Sr3CaF8 in I4/mmm, neutral F interstitial, 48-atom cell by r2SCAN => maximum change in position of a host atom 0.083 Å
Hf<sub>4</sub>InTe<sub>8</sub> (hafnium indium telluride) in R-3m, no. 166, neutral In self-interstitial, 26-atom supercell by r2SCAN => maximum change in position of a host atom 0.094 Å
Tl<sub>2</sub>Au<sub>4</sub>S<sub>3</sub> (thallium gold sulfide) in Pmmn, no. 59, neutral H interstitial defect, 36-atom supercell by r2SCAN => maximum change in position of a host atom 0.338 Å
SrVZnF<sub>6</sub> (strontium vanadium zinc fluoride) in P312, no. 149, neutral F vacancy, 27-atom supercell by r2SCAN => maximum change in position of a host atom 1.001 Å
BaRh6Ge4 in P-6m2, neutral B interstitial, 33-atom cell by r2SCAN => maximum change in position of a host atom 0.379 Å
TiSnS<sub>3</sub>Se in P3m1, no. 156, neutral O interstitial defect, 36-atom supercell by r²SCAN+D3(BJ) => maximum change in position of a host atom 0.682 Å
Au<sub>6</sub>InSn<sub>3</sub> intermetallic in Cmc2<sub>1</sub>, no. 36, neutral C interstitial defect, 40-atom supercell by PBEsol => maximum change in position of a host atom 0.755 Å
ordered W<sub>0.75</sub>Mo<sub>0.25</sub>S<sub>0.75</sub>Se<sub>1.25</sub> in Pm, no. 6, neutral S self-interstitial, 24-atom supercell by r²SCAN+D3(BJ) => maximum change in position of a host atom 1.730 Å
ordered Ba<sub>0.5</sub>Sr<sub>0.5</sub>ZnSi<sub>0.5</sub>Sn<sub>0.5</sub> in P3m1, no. 156, neutral Zn self-interstitial, 24-atom supercell by r2SCAN => maximum change in position of a host atom 1.594 Å
HfZr12Zn3 in P4/mmm, neutral Zr-on-Zn antisite (site 1 of 2), 32-atom cell by r2SCAN => maximum change in position of a host atom 0.076 Å
CaPtAl intermetallic in Pbcm, no. 57, neutral antisite Pt on the Al sublattice, 24-atom supercell by r2SCAN => maximum change in position of a host atom 0.184 Å
Ca<sub>2</sub>Pd<sub>6</sub>Sn intermetallic in P-3, no. 147, neutral O interstitial defect, 27-atom supercell by r2SCAN => maximum change in position of a host atom 0.159 Å
Zr<sub>2</sub>CuP (zirconium copper phosphide) in Amm2, no. 38, neutral antisite Zr on the Cu sublattice, 28-atom supercell by r2SCAN => maximum change in position of a host atom 0.163 Å
Hf<sub>2</sub>Ti<sub>4</sub>In<sub>2</sub>C (hafnium titanium indium carbide) in I4/mmm, no. 139, neutral antisite Ti on the Hf sublattice, 36-atom supercell by r2SCAN => maximum change in position of a host atom 0.065 Å
ordered Mg<sub>0.125</sub>Zn<sub>0.875</sub>S<sub>0.125</sub>Se<sub>0.875</sub> in Cm, no. 8, neutral S self-interstitial, 32-atom supercell by r2SCAN => maximum change in position of a host atom 1.018 Å
RbKAuSb in Ama2, neutral H interstitial, 32-atom cell by r2SCAN => maximum change in position of a host atom 0.268 Å
CsTiTe<sub>2</sub> (cesium titanium telluride) in C2/c, no. 15, neutral Cs self-interstitial, 32-atom supercell by r2SCAN => maximum change in position of a host atom 1.162 Å
CsNa<sub>2</sub>P (cesium sodium phosphide) in Pmmn, no. 59, neutral H interstitial defect, 32-atom supercell by r2SCAN => maximum change in position of a host atom 0.196 Å
Mg<sub>4</sub>Au<sub>2</sub>Ag<sub>3</sub> intermetallic in P-3m1, no. 164, neutral Au vacancy, 36-atom supercell by r2SCAN => maximum change in position of a host atom 0.349 Å
CsAlCl<sub>4</sub> (cesium aluminum chloride) in Pnma, no. 62, neutral Al vacancy, 24-atom supercell by HSE06 => maximum change in position of a host atom 2.693 Å
Mg<sub>14</sub>AlSn intermetallic in Amm2, no. 38, neutral Ar interstitial defect, 32-atom supercell by r2SCAN => maximum change in position of a host atom 1.472 Å
CrAuF<sub>6</sub> (chromium gold fluoride) in R-3, no. 148, neutral F self-interstitial, 32-atom supercell by r2SCAN => maximum change in position of a host atom 1.075 Å
ZrFe<sub>10</sub>Si<sub>2</sub> (zirconium iron silicide) in C2/m, no. 12, neutral N interstitial defect, 26-atom supercell by r2SCAN => maximum change in position of a host atom 0.372 Å
ordered In<sub>0.875</sub>Ga<sub>0.125</sub>P<sub>0.5</sub>As<sub>0.5</sub> in Pmm2, no. 25, neutral P self-interstitial, 32-atom supercell by r2SCAN => maximum change in position of a host atom 0.987 Å
BaCo<sub>2</sub>Ga<sub>9</sub> intermetallic in P6/mmm, no. 191, neutral Xe interstitial defect, 24-atom supercell by r2SCAN => maximum change in position of a host atom 2.563 Å
Sr<sub>11</sub>Ca intermetallic in P4/mmm, no. 123, neutral Sr self-interstitial, 24-atom supercell by r2SCAN => maximum change in position of a host atom 2.162 Å
NaRa<sub>2</sub>O<sub>6</sub>At in Fm-3m, no. 225, neutral O vacancy, 30-atom supercell by r2SCAN => maximum change in position of a host atom 0.143 Å
ordered Mg<sub>0.5</sub>Hg<sub>0.5</sub>S in I-42d, no. 122, neutral S self-interstitial, 40-atom supercell by r2SCAN => maximum change in position of a host atom 1.051 Å
K<sub>2</sub>ThSnSe<sub>4</sub> (potassium thorium tin selenide) in P2/m, no. 10, neutral H interstitial defect, 32-atom supercell by r2SCAN => maximum change in position of a host atom 0.215 Å
In<sub>7</sub>P<sub>6</sub>Sb in R3m, no. 160, neutral Sb self-interstitial, 42-atom supercell by r2SCAN => maximum change in position of a host atom 0.842 Å
Cs<sub>3</sub>MnI<sub>5</sub> (cesium manganese iodide) in I4/mcm, no. 140, neutral I self-interstitial, 36-atom supercell by r2SCAN => maximum change in position of a host atom 1.700 Å
Ba2Pt4Ga3Sn in P-4m2, neutral He interstitial, 30-atom cell by r2SCAN => maximum change in position of a host atom 0.117 Å